Computed values

Within HISS, O-vacancy defect near the interface between Al2O3 and GaN(0001) (0.8 Å into the amorphous Al2O3 from interface 1, the Ga face, (0001), of GaN against Al2O3, at a site bonded to 2 Al + 1 Ga) (remark: one site in one model; a metastable level in HSE06; a lower structure may be missing; the same calculation in HSE06 missed its lab check) is found to have a +2/+1 trap level above the GaN valence band edge of 2.66 eV.

an N vacancy near the SiO2/polar-GaN interfaces (1.3 Å into the GaN from interface 1, the Ga face, (0001), of GaN against SiO2, at a site bonded to 4 Ga) was studied in TASK (remark: one site in one model; the defect moves or rebonds away from this site; includes a wider rearrangement of the stack; not converged with the cell's size; the same calculation in HSE06 missed its lab check), where its +3/+1 trap level above the GaN valence band edge equals 1.33 eV.

an N(Si)2(Ga) dangling-bond defect near the interfaces of Si3N4 with the polar faces of GaN (1.1 Å into the amorphous Si3N4 from interface 1, the Ga face, (0001), of GaN against Si3N4) was studied in TASK (remark: one site in one model; one charge is only metastable; the glass itself may hold the carrier; the same calculation in HSE06 missed its lab check), where its +1/0 trap level above the GaN valence band edge equals 0.48 eV.